At the PBE level, C15 LaNi2 ((001) plane strained biaxially by -1.5%) shows a density of 8.581 g/cm³, a mean distance to the nearest neighbour of 2.720 Å, a shortest distance from Ni to its first shell of neighbours of 2.569 Å, a longest distance from Ni to its first shell of neighbours of 2.614 Å and a strain normal to the (001) plane of 1.922 %.
At the PBEsol level, CaCo2O6Sn in R32, No. 155 shows an energy of formation of -1.57 eV per atom.
When unstrained BaF2 (fluorite, Fm-3m) is measured, the band gap is 10.59 eV (low temperature). According to PBEsol, BaF2 in Fm-3m, No. 225 (fixed SrF2 cell) has a calculated band gap of 7.39 eV.
At the PBEsol level, Sc2GaAl3N6 in Cm (+1% uniaxial strain along [100]) shows a lattice constant a of 13.34 Å, a lattice constant b of 2.988 Å, a lattice constant c of 5.933 Å, a density of 4.689 g/cm³, a mean distance to the nearest neighbour of 2.067 Å and a shortest distance from Sc to its first shell of neighbours of 2.131 Å.
According to MACE-MPA-0 (machine-learned potential), BaO6PbZr2 in Cm, No. 8 has an energy relative to the Amm2 structure of 0.00 meV/atom.
According to PET-OMAD-S (machine-learned potential), Ba2Sb in I4/mmm, No. 139 has an energy of formation of -0.86 eV per atom.
At the GFN1-xTB (tight binding) level, Ag in R-3m, No. 166 shows an energy relative to the bcc structure of -40.11 meV/atom.
According to PET-OMAD-S (machine-learned potential), Ge3Sn in P3m1, No. 156 (-2.4% uniaxial strain parallel to [0001]) has a volume of 25.3 Å³ per atom.
According to PBE+D3(BJ), Ti2ZrS6 in P-3m1 has a bulk modulus of 42 GPa.
At the HSE06 level, KGdIr2Se6 in P4/mmm shows a calculated band gap of 0.00 eV.
According to PBE, As3Ga2PSb2 in Cm, No. 8 has a calculated band gap of 0.00 eV.
According to PBE, AgAlTe2 in P-3m1, No. 164 has an elastic Debye temperature of 149.8 K.